Computed values

| formula | space group | method | formation energy [eV per atom] |
|---|---|---|---|
| Pb4 S4 Se1 Sr1 | Imm2, #44 | GAM | -0.72 |